First-principles data

We ran PBEsol on In₂AlGaAs₂P₂ (space group Pmm2, #25) (superlattice with a 1 + 1 repeat) and found that its calculated band gap Eg is 0.63 eV.
We ran HSE06 on an ultrathin sheet of PtSSe and found that its calculated band gap Eg is 2.28 eV.
When La₂MnCoSiGe (space group Pmm2, #25) (superlattice with a 1 + 1 repeat) is calculated with PBEsol, the calculated band gap Eg is 0.00 eV.
We ran GW (G0W0@LDA) on CsNaTe (space group P4/nmm) and found that its calculated band gap Eg is 2.78 eV.
When HfTiNb₂N₄ (space group P2/m, #10) is calculated with RPBE, the calculated band gap Eg is 0.00 eV.
We ran GW (G0W0@PBE) on 2H-CuScO₂ (space group P6₃/mmc, #194) and found that its calculated band gap Eg is 3.49 eV. Experiment gives CuScO2 (phase not stated) an optical gap of 3.3 eV.
When CsLuSe₂ (space group R3̄m, #166) is calculated with r2SCAN, the calculated band gap Eg is 2.17 eV.
We ran PBE on AlAs and found that its calculated band gap Eg is 1.50 eV. Measurements on it find a band gap of 2.16 eV (approximate).
We ran LDA on HfVAl₂Sb₂ (space group F222, #22) and found that its calculated band gap Eg is 0.00 eV.
We ran PBEsol on InGaSeS (space group Pm, #6) (superlattice with a 1 + 1 repeat) and found that its calculated band gap Eg is 0.78 eV.
We ran LDA on NaLiTaNbO₆ (space group R3, #146) (superlattice with a 2 + 2 repeat) and found that its calculated band gap Eg is 3.14 eV.
When an ultrathin sheet of GaSe is calculated with HSE06, the calculated band gap Eg is 2.97 eV.